Simulation summary

Within PET-OMat-S (machine-learned potential), a neutral La-on-Ag antisite defect in SrLa2Ag2Al7 (C2/m) (36-atom cell, from the pure elements) is found to have a defect formation energy of 1.7 eV.
A neutral As vacancy (site 7 of 7) in InAl7As7Sb (Cm) (48-atom cell) was studied in HSE06 hybrid DFT, where its computed widest gap near the Fermi level equals 0.718 eV and its computed gap between filled and empty levels equals 0.000 eV.